## AlCu$_{2}$GaO$_{4}$ (P$\bar{3}$m1, #164), neutral Cu antisite on the Al site, 32-atom supercell, elemental reference states
GGA-PBE results
defect formation enthalpy ΔH$_{f}$: 6.2 eV

## CdZnSeTe (P3m1), neutral Cd vacancy, 36-atom cell, from the pure elements
GGA-PBE results
remark: doubtful: it includes the strain energy of another functional's geometry
defect formation enthalpy ΔH$_{f}$: 2.3 eV

## Cs3RbBr2I2 (R-3m), neutral I vacancy, 32-atom cell, from the pure elements
r²SCAN results
remark: doubtful: it includes the strain energy of another functional's geometry
defect formation enthalpy ΔH$_{f}$: 3.9 eV

## InN$_{4}$Sc$_{3}$ (Pm$\bar{3}$m, #221), neutral In antisite on the Sc site, 32-atom supercell, elemental reference states
PET-OMat-S (machine-learned potential) results
defect formation enthalpy ΔH$_{f}$: 4.5 eV

## AlAsInP (R3m, #160), neutral As antisite on the In site, 28-atom supercell, elemental reference states
MACE-MPA-0+D3(BJ) (machine-learned potential) results
defect formation enthalpy ΔH$_{f}$: 1.1 eV

## Ga2AlInO6 (R3), neutral Al-on-In antisite, 40-atom cell, from the pure elements
MACE-MPA-0 (machine-learned potential) results
defect formation enthalpy ΔH$_{f}$: -3.4 eV

## 211 MAX phase AlCNb$_{2}$, neutral C self-interstitial, 32-atom supercell, elemental reference states
PET-MAD-S 1.6 (machine-learned potential) results
defect formation enthalpy ΔH$_{f}$: 0.6 eV

## Ge$_{7}$Si$_{5}$Sn$_{2}$ (Imm2, #44), neutral Sn monovacancy, 28-atom supercell, elemental reference states
GGA-PBEsol results
defect formation enthalpy ΔH$_{f}$: 2.1 eV

## HfZrSi2O8 (I-4m2), neutral O interstitial, 36-atom cell, from the pure elements
MACE-MPA-0 (machine-learned potential) results
defect formation enthalpy ΔH$_{f}$: 2.5 eV

## rutile O$_{2}$Sn, neutral interstitial Li atom, 24-atom simulation cell, O-rich chemical potentials
GGA-PBE results
defect formation enthalpy ΔH$_{f}$: -1.1 eV

## AlSc (R$\bar{3}$m, #166), neutral interstitial H atom, (111) biaxial strain ε = +4.5%, 32-atom cell, Sc-rich limit
GGA-PBEsol results
defect formation enthalpy ΔH$_{f}$: -0.1 eV

## TiHfO4 (Pmma), neutral Ti-on-Hf antisite, 24-atom cell, from the pure elements
GGA-PBE results
remark: doubtful
defect formation enthalpy ΔH$_{f}$: 0.9 eV

## C$_{6}$Si$_{5}$Sn (P3m1, #156), neutral Si antisite on the Sn site, 48-atom supercell, elemental reference states
GGA-PBE results
remark: doubtful: it includes the strain energy of another functional's geometry
defect formation enthalpy ΔH$_{f}$: -3.7 eV

## tetragonal AgO, neutral Ag monovacancy (2-fold site), 32-atom simulation cell, Ag-rich chemical potentials
PET-MAD-S 1.6 (machine-learned potential) results
defect formation enthalpy ΔH$_{f}$: 1.3 eV

## Au$_{7}$InO$_{4}$ (C2/m, #12), neutral O self-interstitial, 36-atom supercell, elemental reference states
MACE-MPA-0 (machine-learned potential) results
defect formation enthalpy ΔH$_{f}$: -1.7 eV

## Al$_{3}$N$_{2}$P (P3m1, #156), neutral Al monovacancy (site 3 of 6), 36-atom supercell, elemental reference states
DFT-LDA results
remark: doubtful: it includes the strain energy of another functional's geometry
defect formation enthalpy ΔH$_{f}$: 5.1 eV

## SiSn (F-43m), neutral Li interstitial, 32-atom cell, Sn-rich
r²SCAN results
remark: doubtful: it includes the strain energy of another functional's geometry
defect formation enthalpy ΔH$_{f}$: 0.3 eV

## Mo2SSeTe2 (P3m1), neutral selenium-on-tellurium antisite (site 2 of 2), 24-atom cell, from the pure elements
LAK results
remark: doubtful: it includes the strain energy of another functional's geometry
defect formation enthalpy ΔH$_{f}$: -1.0 eV

## MgCu2 (Fd-3m), neutral O interstitial, 24-atom cell, Mg-rich
GGA-PBE results
defect formation enthalpy ΔH$_{f}$: -1.9 eV

## TaSi2 (P3212), neutral N interstitial, 27-atom cell, Si-rich
GGA-PBE results
remark: doubtful
defect formation enthalpy ΔH$_{f}$: 1.9 eV

## HfO$_{6}$Sr$_{2}$Ti (I4/m, #87), neutral O monovacancy (4-fold site), 30-atom supercell, elemental reference states
MACE-MPA-0 (machine-learned potential) results
defect formation enthalpy ΔH$_{f}$: 5.9 eV

## Ge$_{2}$Sc$_{2}$Te$_{5}$ (P$\bar{3}$m1, #164), neutral Ge self-interstitial, 36-atom supercell, elemental reference states
rev-vdW-DF2 results
defect formation enthalpy ΔH$_{f}$: 1.1 eV

## delta-MoN (P63mc), neutral Mo vacancy (site 1 of 2), 32-atom cell, N-rich
GGA-PBE results
remark: doubtful: it includes the strain energy of another functional's geometry
defect formation enthalpy ΔH$_{f}$: -0.3 eV

## CoNi$_{3}$Si$_{8}$ (Cmmm, #65), neutral Si monovacancy (next to 4 Ni), 24-atom supercell, elemental reference states
GGA-PBEsol results
defect formation enthalpy ΔH$_{f}$: 1.6 eV

## SnSi3 (P-4m2), neutral Si-on-Sn antisite, 32-atom cell, Si-rich
MACE-MPA-0 (machine-learned potential) results
defect formation enthalpy ΔH$_{f}$: 0.2 eV

## NbWS4 (P-6m2), neutral Nb-on-W antisite, 24-atom cell, from the pure elements
PBE+D3(BJ) results
defect formation enthalpy ΔH$_{f}$: -0.7 eV

## 6H-CSi, neutral interstitial O atom, 48-atom simulation cell, Si-rich chemical potentials
r²SCAN results
remark: doubtful: it includes the strain energy of another functional's geometry
defect formation enthalpy ΔH$_{f}$: 1.1 eV

## CuPt-type AsGa$_{2}$Sb, neutral Ga self-interstitial, 28-atom supercell, elemental reference states
GGA-PBE results
defect formation enthalpy ΔH$_{f}$: 1.6 eV

## MoSe$_{2}$Te$_{2}$W (P3m1, #156), neutral W monovacancy (site 1 of 2), 36-atom supercell, elemental reference states
rVV10 results
defect formation enthalpy ΔH$_{f}$: 2.6 eV

## BiGeS$_{4}$Sb (R3m, #160), neutral interstitial Cu atom, 28-atom supercell, elemental reference states
rVV10 results
defect formation enthalpy ΔH$_{f}$: 0.5 eV

## Fe7Ni (Cmmm), neutral Fe-on-Ni antisite, 32-atom cell, Ni-rich
GGA-PBEsol results
defect formation enthalpy ΔH$_{f}$: -0.2 eV

## Mo2Se3Te (P3m1), neutral Se vacancy (site 3 of 3), under -1.5% of biaxial strain in the (0001) plane, 24-atom cell, from the pure elements
SevenNet-0+D3(BJ) (machine-learned potential) results
defect formation enthalpy ΔH$_{f}$: 2.9 eV